Relaxed structures from a DFT study of Si2Cl6 adsorbed on Si-terminated PtSi(011) (axes b < a < c) precovered with 3.8 PF3 per nm²

They can include metastable forms and reference structures, such as a clean host or a free molecule. Learned potentials proposed many of the starting structures, and made any amorphous part.

A slab (Cl6F18P6Pt48Si50), relaxed in rev-vdW-DF2 with the first 48 atoms held:
128
Lattice="13.2958 0 0 -5.9615 11.8844 0 0 0 30" pbc="T T F"
Si 6.135 1.099 6
Si 12.101 1.52 6
Si 1.321 4.07 6
Si 7.286 4.491 6
Si -3.494 7.041 6
Si 2.472 7.462 6
Si 4.988 10.012 6
Si -2.342 10.433 6
Pt 3.877 0.831 6.859
Pt 8.06 2.352 6.859
Pt -0.938 3.802 6.859
Pt 3.245 5.323 6.859
Pt 7.544 6.773 6.859
Pt -1.569 8.294 6.859
Pt 2.729 9.744 6.859
Pt 6.912 11.265 6.859
Pt 10.164 0.376 7.21
Pt 1.167 1.826 7.21
Pt 5.35 3.347 7.21
Pt 9.648 4.797 7.21
Pt 0.535 6.318 7.21
Pt 4.834 7.768 7.21
Pt -4.279 9.289 7.21
Pt 0.019 10.739 7.21
Si 7.906 0.108 8.069
Si 10.422 2.658 8.069
Si 3.091 3.079 8.069
Si 5.607 5.629 8.069
Si -1.723 6.051 8.069
Si 0.793 8.601 8.069
Si 6.758 9.022 8.069
Si -4.021 11.572 8.069
Si 4.608 0.151 9.099
Si 7.124 2.701 9.099
Si -0.206 3.122 9.099
Si 2.31 5.672 9.099
Si 8.275 6.093 9.099
Si -2.505 8.643 9.099
Si 3.461 9.065 9.099
Si 5.977 11.615 9.099
Pt 0.567 0.984 9.958
Pt 4.866 2.433 9.958
Pt 9.049 3.955 9.958
Pt 0.051 5.405 9.958
Pt 4.234 6.926 9.958
Pt 8.533 8.376 9.958
Pt -0.58 9.897 9.958
Pt 3.719 11.347 9.958
Pt 11.193 1.983 10.241
Pt 6.964 0.434 10.275
Pt 2.12 3.425 10.273
Pt 6.368 4.956 10.3
Pt -2.698 6.407 10.26
Pt 1.557 7.927 10.304
Pt 5.814 9.36 10.263
Pt -3.242 10.892 10.252
Si 7.79 10.573 11.031
Si 2.829 1.297 11.118
Si 8.917 1.677 11.054
Si -1.983 4.271 11.099
Si 4.096 4.656 11.093
Si -0.706 7.613 11.08
Si 6.555 7.222 11.259
Si 1.732 10.191 11.277
Si -1.564 10.169 12.249
Si -0.419 1.23 12.273
Si 5.497 1.628 12.254
Si 7.993 4.248 12.273
Si 0.71 4.583 12.269
Si 3.177 7.225 12.252
Si 9.154 7.579 12.303
Si 4.301 10.547 12.294
Pt 10.518 1.003 12.871
Pt -3.892 9.909 12.911
Pt 5.678 4.026 13.008
Pt 9.953 5.388 13.048
Pt 0.889 6.961 13.016
Pt 5.173 8.348 13.007
Pt 7.743 1.966 13.103
Pt 6.614 10.825 13.051
Pt 0.386 11.326 13.086
Pt 3.551 0.449 13.235
Pt 1.477 2.405 13.16
Pt -1.271 3.407 13.211
Pt 2.95 4.92 13.196
Pt -1.831 7.867 13.173
Pt 7.275 6.498 13.621
Pt 2.466 9.453 13.64
Si 3.778 2.769 13.948
Si -1.041 5.715 13.925
Si 4.822 6.17 14.143
Si 9.754 2.962 14.186
Si -0.004 9.137 14.175
Si -4.717 11.879 14.182
Si 8.662 0.067 14.258
Si 7.534 8.978 14.262
P 7.757 6.011 15.782
P 2.929 8.931 15.802
P -0.451 5.601 16.119
P 9.608 1.421 16.171
P 4.325 2.681 16.163
P -5.076 10.434 16.204
F 7.618 4.526 16.284
F 2.631 7.472 16.318
F 9.178 6.33 16.373
F 4.376 9.094 16.377
F 0.836 4.805 16.5
F 5.584 1.863 16.566
F -0.184 6.957 16.837
F 4.608 4.031 16.896
F 6.887 6.705 16.895
F 2.138 9.718 16.91
F 6.803 10.541 16.913
F 10.094 0.094 16.953
F 10.69 2.311 16.986
F -4.403 9.236 17.045
F 8.35 1.775 17.075
F 3.254 2.061 17.11
F -1.479 4.953 17.092
Cl -1.148 10.552 17.12
F -4.37 11.539 17.16
Si -0.893 10.811 19.144
Cl -2.364 7.562 19.455
Cl 0.86 11.812 19.474
Cl 0.967 7.793 19.766
Cl 3.506 -0.001 19.912
Si -0.824 8.708 20.173
Cl -1.015 8.928 22.198

A slab (Cl6F18P6Pt48Si50), relaxed in rev-vdW-DF2 with the first 48 atoms held:
128
Lattice="13.2958 0 0 -5.9615 11.8844 0 0 0 30" pbc="T T F"
Si 6.135 1.099 6
Si 12.101 1.52 6
Si 1.321 4.07 6
Si 7.286 4.491 6
Si -3.494 7.041 6
Si 2.472 7.462 6
Si 4.988 10.012 6
Si -2.342 10.433 6
Pt 3.877 0.831 6.859
Pt 8.06 2.352 6.859
Pt -0.938 3.802 6.859
Pt 3.245 5.323 6.859
Pt 7.544 6.773 6.859
Pt -1.569 8.294 6.859
Pt 2.729 9.744 6.859
Pt 6.912 11.265 6.859
Pt 10.164 0.376 7.21
Pt 1.167 1.826 7.21
Pt 5.35 3.347 7.21
Pt 9.648 4.797 7.21
Pt 0.535 6.318 7.21
Pt 4.834 7.768 7.21
Pt -4.279 9.289 7.21
Pt 0.019 10.739 7.21
Si 7.906 0.108 8.069
Si 10.422 2.658 8.069
Si 3.091 3.079 8.069
Si 5.607 5.629 8.069
Si -1.723 6.051 8.069
Si 0.793 8.601 8.069
Si 6.758 9.022 8.069
Si -4.021 11.572 8.069
Si 4.608 0.151 9.099
Si 7.124 2.701 9.099
Si -0.206 3.122 9.099
Si 2.31 5.672 9.099
Si 8.275 6.093 9.099
Si -2.505 8.643 9.099
Si 3.461 9.065 9.099
Si 5.977 11.615 9.099
Pt 0.567 0.984 9.958
Pt 4.866 2.433 9.958
Pt 9.049 3.955 9.958
Pt 0.051 5.405 9.958
Pt 4.234 6.926 9.958
Pt 8.533 8.376 9.958
Pt -0.58 9.897 9.958
Pt 3.719 11.347 9.958
Pt 11.194 1.983 10.242
Pt -3.24 10.892 10.248
Pt 6.962 0.433 10.277
Pt 2.119 3.426 10.273
Pt 6.366 4.957 10.299
Pt -2.697 6.406 10.264
Pt 1.556 7.925 10.302
Pt 5.814 9.361 10.263
Si 8.918 1.675 11.049
Si 7.791 10.574 11.03
Si 2.829 1.297 11.116
Si -1.981 4.27 11.105
Si 4.094 4.656 11.094
Si -0.705 7.612 11.084
Si 6.556 7.222 11.257
Si 1.726 10.19 11.275
Si -0.419 1.233 12.274
Si 5.492 1.623 12.254
Si 7.989 4.25 12.268
Si 0.711 4.586 12.273
Si 3.178 7.226 12.252
Si 9.158 7.574 12.305
Si -1.555 10.167 12.253
Si 4.303 10.55 12.289
Pt 10.518 1.009 12.875
Pt -3.888 9.904 12.9
Pt 5.673 4.024 13.008
Pt 0.891 6.963 13.022
Pt 5.176 8.347 13.004
Pt 6.613 10.827 13.05
Pt 7.737 1.968 13.091
Pt 9.953 5.381 13.053
Pt 0.39 11.328 13.098
Pt 3.549 0.445 13.231
Pt 1.477 2.406 13.162
Pt -1.265 3.412 13.223
Pt 2.951 4.922 13.2
Pt -1.827 7.865 13.177
Pt 7.274 6.491 13.621
Pt 2.471 9.453 13.624
Si 3.776 2.766 13.947
Si -1.036 5.721 13.942
Si 9.75 2.961 14.17
Si 4.82 6.173 14.152
Si 7.531 8.971 14.247
Si 0.001 9.138 14.188
Si -4.718 11.869 14.182
Si 8.665 0.073 14.256
P 7.762 5.979 15.777
P 2.974 8.988 15.79
P -0.403 5.588 16.132
P 9.537 1.458 16.172
P 4.309 2.631 16.165
P -4.992 10.377 16.167
F 7.577 4.495 16.271
F 4.434 9.164 16.328
F 9.197 6.244 16.355
F 2.671 7.555 16.369
F 0.902 4.798 16.463
F 5.543 1.773 16.558
F 10.515 0.325 16.741
F 4.627 3.964 16.914
F 6.927 6.696 16.903
F -0.14 6.92 16.9
F -4.189 9.169 16.872
F 2.223 9.833 16.883
F 6.957 10.391 17.01
F 8.253 1.298 17.108
F 3.215 2.032 17.096
F 10.199 2.584 17.142
F -1.403 4.89 17.101
F -4.249 11.462 17.126
Cl -1.098 10.387 17.257
Cl -2.72 7.261 19.337
Si -1.006 10.412 19.307
Cl 0.806 9.652 19.893
Cl 4.777 0.461 19.969
Cl -4.514 9.97 20.167
Si -2.679 9.083 20.279
Cl -2.186 8.81 22.249

A slab (Cl6F18P6Pt48Si50), relaxed in rev-vdW-DF2 with the first 48 atoms held:
128
Lattice="13.2958 0 0 -5.9615 11.8844 0 0 0 30" pbc="T T F"
Si 6.135 1.099 6
Si 12.101 1.52 6
Si 1.321 4.07 6
Si 7.286 4.491 6
Si -3.494 7.041 6
Si 2.472 7.462 6
Si 4.988 10.012 6
Si -2.342 10.433 6
Pt 3.877 0.831 6.859
Pt 8.06 2.352 6.859
Pt -0.938 3.802 6.859
Pt 3.245 5.323 6.859
Pt 7.544 6.773 6.859
Pt -1.569 8.294 6.859
Pt 2.729 9.744 6.859
Pt 6.912 11.265 6.859
Pt 10.164 0.376 7.21
Pt 1.167 1.826 7.21
Pt 5.35 3.347 7.21
Pt 9.648 4.797 7.21
Pt 0.535 6.318 7.21
Pt 4.834 7.768 7.21
Pt -4.279 9.289 7.21
Pt 0.019 10.739 7.21
Si 7.906 0.108 8.069
Si 10.422 2.658 8.069
Si 3.091 3.079 8.069
Si 5.607 5.629 8.069
Si -1.723 6.051 8.069
Si 0.793 8.601 8.069
Si 6.758 9.022 8.069
Si -4.021 11.572 8.069
Si 4.608 0.151 9.099
Si 7.124 2.701 9.099
Si -0.206 3.122 9.099
Si 2.31 5.672 9.099
Si 8.275 6.093 9.099
Si -2.505 8.643 9.099
Si 3.461 9.065 9.099
Si 5.977 11.615 9.099
Pt 0.567 0.984 9.958
Pt 4.866 2.433 9.958
Pt 9.049 3.955 9.958
Pt 0.051 5.405 9.958
Pt 4.234 6.926 9.958
Pt 8.533 8.376 9.958
Pt -0.58 9.897 9.958
Pt 3.719 11.347 9.958
Pt 11.193 1.983 10.243
Pt 6.963 0.434 10.276
Pt 2.12 3.426 10.273
Pt 6.367 4.957 10.301
Pt -2.697 6.406 10.262
Pt 1.555 7.924 10.301
Pt 5.814 9.36 10.263
Pt -3.241 10.891 10.252
Si 7.791 10.573 11.029
Si 2.83 1.298 11.115
Si 8.918 1.676 11.052
Si -1.982 4.271 11.105
Si 4.095 4.656 11.095
Si -0.706 7.612 11.082
Si 6.556 7.222 11.26
Si 1.729 10.191 11.271
Si -0.421 1.234 12.273
Si 5.495 1.626 12.253
Si 7.992 4.251 12.272
Si 0.71 4.585 12.272
Si 3.179 7.222 12.251
Si 9.155 7.578 12.304
Si -1.562 10.167 12.251
Si 4.303 10.55 12.288
Pt 10.517 1.007 12.877
Pt -3.893 9.907 12.91
Pt 5.677 4.023 13.01
Pt 0.889 6.96 13.018
Pt 5.175 8.347 13.006
Pt 6.612 10.827 13.045
Pt 7.74 1.968 13.097
Pt 9.952 5.387 13.053
Pt 0.387 11.328 13.092
Pt 3.55 0.446 13.23
Pt 1.479 2.406 13.158
Pt -1.269 3.411 13.221
Pt 2.952 4.919 13.201
Pt -1.831 7.865 13.174
Pt 7.274 6.498 13.625
Pt 2.47 9.451 13.619
Si 3.779 2.767 13.95
Si -1.038 5.72 13.939
Si 4.822 6.17 14.149
Si 1.243 -0.001 14.175
Si 9.752 2.964 14.182
Si -0.001 9.136 14.173
Si 8.66 0.069 14.255
Si 7.53 8.982 14.259
P 7.768 6.015 15.784
P 2.941 8.957 15.784
P -0.449 5.6 16.142
P 9.528 1.453 16.186
P 4.284 2.615 16.177
P -5.095 10.456 16.194
F 7.665 4.526 16.282
F 2.646 7.51 16.33
F 9.182 6.366 16.372
F 4.384 9.141 16.362
F 0.823 4.774 16.509
F 5.421 1.641 16.591
F 4.726 3.918 16.913
F 6.883 6.685 16.9
F -0.153 6.938 16.887
F 2.143 9.772 16.866
F 6.783 10.667 16.871
F 10.123 0.173 16.96
F 8.193 1.676 17.023
F 3.13 2.136 17.108
F 10.444 2.445 17.087
F -1.489 4.959 17.107
F -4.533 9.233 17.087
F -4.317 11.524 17.138
Cl -1.197 10.274 17.211
Si -1.479 9.881 19.208
Cl -2.413 8.07 19.422
Cl 1.611 8.107 19.721
Cl 1.69 11.46 19.759
Cl -2.608 11.364 20.049
Si 0.603 9.807 20.279
Cl 0.314 9.772 22.306

A slab (Cl6F18P6Pt48Si50), relaxed in rev-vdW-DF2 with the first 48 atoms held:
128
Lattice="13.2958 0 0 -5.9615 11.8844 0 0 0 30" pbc="T T F"
Si 6.135 1.099 6
Si 12.101 1.52 6
Si 1.321 4.07 6
Si 7.286 4.491 6
Si -3.494 7.041 6
Si 2.472 7.462 6
Si 4.988 10.012 6
Si -2.342 10.433 6
Pt 3.877 0.831 6.859
Pt 8.06 2.352 6.859
Pt -0.938 3.802 6.859
Pt 3.245 5.323 6.859
Pt 7.544 6.773 6.859
Pt -1.569 8.294 6.859
Pt 2.729 9.744 6.859
Pt 6.912 11.265 6.859
Pt 10.164 0.376 7.21
Pt 1.167 1.826 7.21
Pt 5.35 3.347 7.21
Pt 9.648 4.797 7.21
Pt 0.535 6.318 7.21
Pt 4.834 7.768 7.21
Pt -4.279 9.289 7.21
Pt 0.019 10.739 7.21
Si 7.906 0.108 8.069
Si 10.422 2.658 8.069
Si 3.091 3.079 8.069
Si 5.607 5.629 8.069
Si -1.723 6.051 8.069
Si 0.793 8.601 8.069
Si 6.758 9.022 8.069
Si -4.021 11.572 8.069
Si 4.608 0.151 9.099
Si 7.124 2.701 9.099
Si -0.206 3.122 9.099
Si 2.31 5.672 9.099
Si 8.275 6.093 9.099
Si -2.505 8.643 9.099
Si 3.461 9.065 9.099
Si 5.977 11.615 9.099
Pt 0.567 0.984 9.958
Pt 4.866 2.433 9.958
Pt 9.049 3.955 9.958
Pt 0.051 5.405 9.958
Pt 4.234 6.926 9.958
Pt 8.533 8.376 9.958
Pt -0.58 9.897 9.958
Pt 3.719 11.347 9.958
Pt 11.194 1.983 10.242
Pt -3.24 10.892 10.248
Pt 6.962 0.433 10.277
Pt 2.119 3.426 10.274
Pt 6.366 4.957 10.3
Pt -2.697 6.406 10.264
Pt 1.556 7.925 10.302
Pt 5.814 9.361 10.263
Si 8.917 1.676 11.049
Si 7.791 10.573 11.03
Si 2.829 1.297 11.116
Si -1.981 4.27 11.106
Si 4.094 4.656 11.094
Si -0.705 7.612 11.084
Si 6.556 7.222 11.257
Si 1.727 10.191 11.275
Si -0.42 1.233 12.273
Si 5.492 1.624 12.254
Si 7.989 4.251 12.269
Si 0.711 4.586 12.273
Si 3.178 7.225 12.252
Si 9.158 7.574 12.306
Si -1.555 10.167 12.253
Si 4.303 10.551 12.288
Pt 10.518 1.009 12.874
Pt -3.888 9.904 12.9
Pt 5.673 4.024 13.009
Pt 0.891 6.963 13.022
Pt 5.177 8.347 13.002
Pt 6.613 10.827 13.049
Pt 7.737 1.969 13.092
Pt 9.953 5.381 13.053
Pt 0.39 11.328 13.098
Pt 3.549 0.445 13.231
Pt 1.477 2.406 13.162
Pt -1.265 3.412 13.224
Pt 2.951 4.922 13.2
Pt -1.827 7.865 13.177
Pt 7.273 6.492 13.621
Pt 2.471 9.453 13.624
Si 3.776 2.767 13.948
Si -1.035 5.722 13.943
Si 9.75 2.961 14.17
Si 4.819 6.174 14.152
Si 7.531 8.972 14.248
Si 0.002 9.137 14.186
Si -4.718 11.871 14.179
Si 8.665 0.073 14.255
P 7.76 5.98 15.777
P 2.976 8.991 15.789
P -0.413 5.594 16.137
P 9.542 1.455 16.171
P 4.318 2.634 16.164
P -4.993 10.384 16.165
F 7.579 4.495 16.27
F 4.438 9.157 16.325
F 9.195 6.249 16.356
F 2.664 7.562 16.375
F 0.889 4.802 16.475
F 5.56 1.786 16.55
F 10.513 0.314 16.738
F 4.628 3.97 16.912
F 6.924 6.694 16.903
F -0.151 6.928 16.903
F -4.192 9.178 16.875
F 2.234 9.846 16.88
F 6.956 10.401 17.007
F 8.26 1.304 17.11
F 3.233 2.026 17.101
F 10.216 2.576 17.138
F -1.419 4.901 17.103
F -4.25 11.472 17.12
Cl -1.095 10.401 17.24
Cl -2.771 7.3 19.335
Si -0.973 10.403 19.288
Cl 0.816 9.569 19.844
Cl 4.894 0.45 19.97
Cl -4.486 10.062 20.168
Si -2.677 9.123 20.271
Cl -2.18 8.845 22.24

A slab (Cl6F18P6Pt48Si50), relaxed in rev-vdW-DF2 with the first 48 atoms held:
128
Lattice="13.2958 0 0 -5.9615 11.8844 0 0 0 30" pbc="T T F"
Si 6.135 1.099 6
Si 12.101 1.52 6
Si 1.321 4.07 6
Si 7.286 4.491 6
Si -3.494 7.041 6
Si 2.472 7.462 6
Si 4.988 10.012 6
Si -2.342 10.433 6
Pt 3.877 0.831 6.859
Pt 8.06 2.352 6.859
Pt -0.938 3.802 6.859
Pt 3.245 5.323 6.859
Pt 7.544 6.773 6.859
Pt -1.569 8.294 6.859
Pt 2.729 9.744 6.859
Pt 6.912 11.265 6.859
Pt 10.164 0.376 7.21
Pt 1.167 1.826 7.21
Pt 5.35 3.347 7.21
Pt 9.648 4.797 7.21
Pt 0.535 6.318 7.21
Pt 4.834 7.768 7.21
Pt -4.279 9.289 7.21
Pt 0.019 10.739 7.21
Si 7.906 0.108 8.069
Si 10.422 2.658 8.069
Si 3.091 3.079 8.069
Si 5.607 5.629 8.069
Si -1.723 6.051 8.069
Si 0.793 8.601 8.069
Si 6.758 9.022 8.069
Si -4.021 11.572 8.069
Si 4.608 0.151 9.099
Si 7.124 2.701 9.099
Si -0.206 3.122 9.099
Si 2.31 5.672 9.099
Si 8.275 6.093 9.099
Si -2.505 8.643 9.099
Si 3.461 9.065 9.099
Si 5.977 11.615 9.099
Pt 0.567 0.984 9.958
Pt 4.866 2.433 9.958
Pt 9.049 3.955 9.958
Pt 0.051 5.405 9.958
Pt 4.234 6.926 9.958
Pt 8.533 8.376 9.958
Pt -0.58 9.897 9.958
Pt 3.719 11.347 9.958
Pt 11.194 1.983 10.238
Pt -3.241 10.892 10.249
Pt 6.963 0.433 10.276
Pt 2.12 3.425 10.274
Pt 6.367 4.956 10.299
Pt -2.697 6.407 10.261
Pt 1.557 7.926 10.304
Pt 5.814 9.361 10.263
Si 7.79 10.574 11.03
Si 2.828 1.297 11.117
Si 8.916 1.677 11.052
Si -1.981 4.271 11.102
Si 4.095 4.656 11.093
Si -0.705 7.612 11.083
Si 6.554 7.222 11.257
Si 1.73 10.191 11.278
Si -1.56 10.166 12.25
Si -0.418 1.231 12.274
Si 5.495 1.625 12.254
Si 7.991 4.25 12.271
Si 0.711 4.584 12.271
Si 3.177 7.226 12.253
Si 9.157 7.575 12.304
Si 4.3 10.548 12.293
Pt 10.52 1.005 12.867
Pt -3.891 9.905 12.902
Pt 5.675 4.024 13.007
Pt 9.955 5.386 13.047
Pt 0.89 6.962 13.021
Pt 5.174 8.348 13.005
Pt 7.741 1.968 13.101
Pt 6.613 10.827 13.051
Pt 0.386 11.327 13.089
Pt 3.549 0.445 13.232
Pt 1.476 2.405 13.165
Pt -1.268 3.41 13.216
Pt 2.951 4.92 13.198
Pt -1.828 7.866 13.176
Pt 7.272 6.491 13.617
Pt 2.468 9.456 13.64
Si 3.776 2.766 13.945
Si -1.037 5.718 13.935
Si 9.753 2.961 14.178
Si 4.819 6.172 14.151
Si 7.529 8.969 14.246
Si -0.004 9.14 14.184
Si -4.717 11.868 14.189
Si 8.663 0.072 14.258
P 7.756 5.987 15.776
P 2.952 8.956 15.802
P -0.45 5.604 16.136
P 9.629 1.425 16.154
P 4.35 2.638 16.15
P -5.006 10.368 16.178
F 7.585 4.503 16.273
F 2.626 7.515 16.348
F 9.185 6.268 16.363
F 4.409 9.098 16.354
F 5.622 1.825 16.518
F 0.837 4.8 16.505
F 10.296 0.128 16.839
F 4.627 3.976 16.905
F 6.908 6.698 16.896
F -0.18 6.948 16.88
F -4.195 9.164 16.876
F 2.2 9.785 16.908
F 10.601 2.397 17.016
F 6.937 10.365 17.009
F 8.359 1.617 17.092
F 3.297 1.989 17.096
F -1.478 4.947 17.103
F -4.284 11.454 17.149
Cl -1.098 10.506 17.238
Si -0.582 10.523 19.226
Cl 6.709 0.158 19.561
Cl 0.291 8.729 19.706
Cl 2.675 0.789 20.214
Cl -3.84 9.367 20.223
Si -2.465 10.835 20.581
Cl -1.858 10.745 22.537
